Q: What does r2SCAN+rVV10 give for ordered Mg0.25Cd0.75Cl2 (R-3m, No. 166)?
A: The m*_DOS (electrons) is 0.40 m_0, the effective density of states in the conduction band at 300 K is 6.3e+18 cm⁻³, the energy difference between the first and second conduction bands is 0.64 eV, the hole eff. mass is 2.8 m_0, the DOS effective mass m*_DOS (holes) is 9.6 m_0 and the effective density of states at the valence band edge at 300 K is 7.5e+20 cm⁻³.

Q: What does r²SCAN give for Na6P4S16Sr3 (R3m, No. 160)?
A: The m*_DOS (electrons) is 1.6 m_0, the effective density of states in the conduction band at 300 K is 4.9e+19 cm⁻³, the energy difference between the first and second conduction bands is 0.47 eV, the hole eff. mass is 1.8 m_0, the DOS effective mass m*_DOS (holes) is 5.0 m_0 and the effective density of states at the valence band edge at 300 K is 2.8e+20 cm⁻³.

Task: estimate the r2SCAN+U+rVV10 result for Cl3FeTl (C2/c, No. 15).
Answer: m*_DOS (electrons) 12 m_0, effective density of states in the conduction band at 300 K 1e+21 cm⁻³, energy separation to the next conduction band of the same spin 0.11 eV, DOS effective mass m*_DOS (holes) 18 m_0, effective density of states at the valence band edge at 300 K 2e+21 cm⁻³ and VB1–VB2 splitting in the spin channel of the VBM 0.40 eV

Q: What does r²SCAN give for BiIn4LiS8 (R3m, No. 160)?
A: The m*_DOS (electrons) is 0.17 m_0, the effective density of states in the conduction band at 300 K is 1.8e+18 cm⁻³, the energy difference between the first and second conduction bands is 1.02 eV, the hole eff. mass is 1.2 m_0, the DOS effective mass m*_DOS (holes) is 5.4 m_0 and the effective density of states at the valence band edge at 300 K is 3.1e+20 cm⁻³.

Task: estimate the r2SCAN+U+rVV10 result for Br8Cs3K3Mn (R-3m, No. 166).
Answer: m*_DOS (electrons) 0.28 m_0, effective density of states in the conduction band at 300 K 3.8e+18 cm⁻³, energy separation to the next conduction band of the same spin 1.16 eV, exchange splitting between the conduction band minima of the two spin channels 0.27 eV, hole eff. mass 24 m_0 and DOS effective mass m*_DOS (holes) 12 m_0

Q: What does r2SCAN+rVV10 give for Br4LiNaPb (Imma, No. 74)?
A: The m*_DOS (electrons) is 1.3 m_0, the effective density of states in the conduction band at 300 K is 3.9e+19 cm⁻³, the energy difference between the first and second conduction bands is 0.05 eV, the hole eff. mass is 1.2 m_0, the DOS effective mass m*_DOS (holes) is 1.4 m_0 and the effective density of states at the valence band edge at 300 K is 4.3e+19 cm⁻³.

Q: What does r2SCAN+rVV10 give for C13H9FN2O4 (P2_1, No. 4)?
A: The m*_DOS (electrons) is 7.2 m_0, the effective density of states in the conduction band at 300 K is 4.9e+20 cm⁻³, the energy difference between the first and second conduction bands is 0.03 eV, the hole eff. mass is 25 m_0, the DOS effective mass m*_DOS (holes) is 12 m_0 and the effective density of states at the valence band edge at 300 K is 1e+21 cm⁻³.

Task: estimate the r2SCAN+rVV10 result for Fr4ZrSe4 (I-42m).
Answer: m*_DOS (electrons) 0.43 m_0, effective density of states in the conduction band at 300 K 7e+18 cm⁻³, energy difference between the first and second conduction bands 0.46 eV, hole eff. mass 2.5 m_0, DOS effective mass m*_DOS (holes) 5.0 m_0 and effective density of states at the valence band edge at 300 K 2.8e+20 cm⁻³

Q: What does r²SCAN give for KNa3O5Ru (C2/m, No. 12)?
A: The m*_DOS (electrons) is 19 m_0, the effective density of states in the conduction band at 300 K is 2.1e+21 cm⁻³, the energy separation to the next conduction band of the same spin is 0.00 eV, the hole eff. mass is 27 m_0, the DOS effective mass m*_DOS (holes) is 13 m_0 and the effective density of states at the valence band edge at 300 K is 1.1e+21 cm⁻³.

Task: estimate the r²SCAN result for Ce2AsON (P3m1).
Answer: m*_DOS (electrons) 6.0 m_0, effective density of states in the conduction band at 300 K 3.7e+20 cm⁻³, energy difference between the first and second conduction bands 0.18 eV, hole eff. mass 2.0 m_0, DOS effective mass m*_DOS (holes) 5.0 m_0 and effective density of states at the valence band edge at 300 K 2.8e+20 cm⁻³

Q: What does r2SCAN+rVV10 give for C8H5N5 (P-1, No. 2)?
A: The m*_DOS (electrons) is 8.6 m_0, the effective density of states in the conduction band at 300 K is 6.3e+20 cm⁻³, the energy difference between the first and second conduction bands is 0.01 eV, the hole eff. mass is 7.9 m_0, the DOS effective mass m*_DOS (holes) is 9.1 m_0 and the effective density of states at the valence band edge at 300 K is 6.9e+20 cm⁻³.

Q: What does r2SCAN+rVV10 give for C6H13O3P (P21/m)?
A: The m*_DOS (electrons) is 0.95 m_0, the effective density of states in the conduction band at 300 K is 2.3e+19 cm⁻³, the energy difference between the first and second conduction bands is 1.01 eV, the hole eff. mass is 3.9 m_0, the DOS effective mass m*_DOS (holes) is 7.5 m_0 and the effective density of states at the valence band edge at 300 K is 5.2e+20 cm⁻³.

Task: estimate the r2SCAN+rVV10 result for C12H11Cl3N3Ru (P-1, No. 2).
Answer: m*_DOS (electrons) 11 m_0, effective density of states in the conduction band at 300 K 9.5e+20 cm⁻³, energy separation to the next conduction band of the same spin 0.00 eV, exchange splitting between the conduction band minima of the two spin channels 1.11 eV, hole eff. mass 14 m_0 and DOS effective mass m*_DOS (holes) 7.0 m_0

Q: What does r²SCAN give for CdIn2O6Ti (R3, No. 146)?
A: The m*_DOS (electrons) is 0.36 m_0, the effective density of states in the conduction band at 300 K is 5.5e+18 cm⁻³, the energy difference between the first and second conduction bands is 0.77 eV, the hole eff. mass is 1.8 m_0, the DOS effective mass m*_DOS (holes) is 3.2 m_0 and the effective density of states at the valence band edge at 300 K is 1.4e+20 cm⁻³.

Q: What does r²SCAN give for H6NaRb2Rh (P-3m1, No. 164)?
A: The m*_DOS (electrons) is 2.3 m_0, the effective density of states in the conduction band at 300 K is 8.6e+19 cm⁻³, the energy difference between the first and second conduction bands is 0.49 eV, the hole eff. mass is 44 m_0, the DOS effective mass m*_DOS (holes) is 40 m_0 and the effective density of states at the valence band edge at 300 K is 6.3e+21 cm⁻³.

Q: What does r2SCAN+rVV10 give for Br6In2KPu (R3, No. 146)?
A: The m*_DOS (electrons) is 18 m_0, the effective density of states in the conduction band at 300 K is 1.9e+21 cm⁻³, the energy separation to the next conduction band of the same spin is 0.01 eV, the exchange splitting between the conduction band minima of the two spin channels is 1.66 eV, the DOS effective mass m*_DOS (holes) is 18 m_0 and the effective density of states at the valence band edge at 300 K is 1.9e+21 cm⁻³.